First-principles data

r²SCAN run on Cu(P) Σ11 (113)/[11̄0] symmetric tilt grain boundary, fcc Cu host with P at the boundary, Cu-site substitution, d = 1.2 Å from the GB plane, GB area per solute 0.85 nm² (remark: this method missed its lab check) finished: segregation energy from a substitutional site in bulk Cu (negative if bound) = -0.25 eV
r²SCAN run on Mg at the Cu/TiN coincidence phase boundary with (111) planes facing each other and Ti-terminated TiN, solute replacing the most compressed Cu atom, one per 0.66 nm², 4:3 surface-cell coincidence, 30° rotation, strain on TiN -2.4% and -2.4% (remark: not checked against measurements; an idealized interface, with no sites tried inside the TiN) finished: segregation energy from a substitutional site in bulk Cu (negative if bound) = 0.02 eV